formula, system, method, remark, "ETS(covered) − ETS(clean), both relative to the gas phase [eV]"
reaction RhCp(CO)2* + O* → Rh(CO)2* + cyclo[CH(O)CHCHCHCH]* on Rh(111) precovered with 10.2 O per nm², 1.57 nm² cell, optB88-vdW//rev-vdW-DF2, "the same calculation in rev-vdW-DF2 missed its lab check on clean surfaces' barriers; the barrier may be far too high, as the path may not begin at the reactant's lowest pose; the layer rearranges into a higher form than its reference, and a lower one may exist; the barrier may be too low, as DFT didn't follow the whole path; only an estimate, as no saddle converged; the clean surface's cell may differ in width; the clean surface's value is doubtful", 2.75
splitting of surface-bound MoBr2 into adsorbed MoBr and one bromine adatom on the silicon-terminated (112) face of tetragonal MoSi2 precovered with 12.1 oxygen atoms per square nanometer, 1.24 nm² cell, optB88-vdW//rev-vdW-DF2, the same calculation in rev-vdW-DF2 missed its lab check on clean surfaces' barriers; the layer has a lower arrangement that the search missed; the saddle has no imaginary mode on a rigid slab; the surface itself rearranges; may include a further rebuilding of the surface, 2.07
reaction Ru(cymene)(chd)* → Ru(chd)* + cymene* on Ru(0001) precovered with 0.6 cymene per nm², "1.59 nm² cell, chd: 1,3-cyclohexadiene, cymene: p-cymene", optB88-vdW//rev-vdW-DF2, "the same calculation in rev-vdW-DF2 missed its lab check on clean surfaces' barriers; the barrier may be too high, as the path starts above the reactants' lowest state; the clean surface's value is doubtful", 0.16
the reaction Mo(PhEt)* → Mo* + PhEt* on Mo(110) precovered with 8.0 O per nm², "1.12 nm² cell, PhEt: ethylbenzene", rev-vdW-DF2, "this method missed its lab check on clean surfaces' barriers; the clean surface was searched harder than the layer; only an estimate, as no saddle converged; it binds differently on the clean surface", 2.58
reaction AlH(CH3)2* → AlH(CH3)* + CH3* on Al/Ni-terminated NiAl(110) precovered with 8.5 CO per nm², 0.94 nm² cell, optB88-vdW//rev-vdW-DF2, the same calculation in rev-vdW-DF2 missed its lab check on clean surfaces' barriers; it binds differently on the clean surface, 0.83
CH3OH* + Cl* → CH3O* + HCl* on Ir(111) (7.8 Cl/nm² precoverage), 1.03 nm² cell, optB88-vdW//rev-vdW-DF2, "the same calculation in rev-vdW-DF2 missed its lab check on clean surfaces' barriers; the barrier may be too high, as the path starts above the reactants' lowest state; the layer rearranges into a higher form than its reference, and a lower one may exist; the search may have missed a lower arrangement of the layer; it binds differently on the clean surface", 0.83
reaction Cu(dmap)2* → Cu(dmap)* + dmap* on Al-terminated θ-CuAl2(001) precovered with 1.1 dmap per nm², "1.83 nm² cell, dmap: 1-dimethylamino-2-propoxide", RPBE//rev-vdW-DF2, the surface itself rearranges; it binds differently on the clean surface, 0.93
reaction RhH(PF3)4* → RhH(PF3)3* + PF3* on Si-terminated MnP-type RhSi(011) (axes b < a < c) precovered with 5.1 I per nm², 1.58 nm² cell, r2SCAN+rVV10//rev-vdW-DF2, "the same calculation in rev-vdW-DF2 missed its lab check on clean surfaces' barriers; the layer rearranges into a higher form than its reference, and a lower one may exist; the search may have missed a lower arrangement of the layer; the clean surface was searched harder than the layer; it binds differently on the clean surface", 0.81
AlH(CH3)2* → Al(CH3)2* + H* on Al-precovered Al/Sc-terminated Al3Sc(111) (16.4 Al/nm²), 1.16 nm² cell, rev-vdW-DF2, "this method missed its lab check on clean surfaces' barriers; the barrier may be too high, as the path starts above the reactants' lowest state; counts from the reactant's rearranged layer; the clean surface was searched harder than the layer", 0.54